Computed values

VSe2 (P-3m1), +2.25% biaxial strain in the (0001) plane by PBE+D3(BJ) => magnetic moment 0.0 μB per atom
Cu2GaVSe4 (I-4) by r2SCAN meta-GGA => magnetic moment 0.2 μB per atom
CdCoO2 (R-3m) by DFT (PBEsol) => magnetic moment 0.8 μB per atom
LuRu5 (P6/mmm) by LDA (VWN) => magnetic moment 0.0 μB per atom
MoAg6 (Fm-3m) by DFT (PBEsol) (remark: doubtful) => magnetic moment 0.6 μB per atom
Fe3Au3O8 (R32), -3% biaxial strain in the (0001) plane by DFT (PBE) => magnetic moment 0.6 μB per atom
MnNiAl (P63/mmc) by DFT (PBE) => magnetic moment 1.1 μB per atom
L21 MnNi2Si by DFT (PBEsol) => magnetic moment 0.9 μB per atom
spinel GeNi2O4 by DFT (PBEsol) => magnetic moment 0.6 μB per atom
V2PBr (Amm2) by DFT-LDA => magnetic moment 0.0 μB per atom
MnCoSb6 (C2/m) by DFT (PBE) => magnetic moment 0.2 μB per atom
FeAu2Ni4 (R-3m) by DFT (PBEsol) => magnetic moment 0.7 μB per atom
CoRu3Si4 (Pm), at 4 GPa by DFT (PBE) => magnetic moment 0.1 μB per atom
LaNi2B (P6222) by DFT (PBE) => magnetic moment 0.0 μB per atom
LaNi2 (Fd-3m), keeping the HfNi2 lattice by PW91 => magnetic moment 0.0 μB per atom
calcite-type iron carbonate, keeping the MgCO3 lattice by DFT (PBEsol) => magnetic moment 0.8 μB per atom